Within r2SCAN+U+rVV10, VF4 (No. 65) is found to have a magnetization M of 0.20 μ_B/atom.
Sc3HfFe8 (No. 160) was studied in r²SCAN, where its magnetization M equals 1.14 μ_B/atom.
Within r²SCAN, Co4Ni15Cu (No. 123) is found to have a magnetization M of 0.91 μ_B/atom.
Ti6Zn5In (No. 71) was studied in r²SCAN, where its magnetization M equals 0.49 μ_B/atom.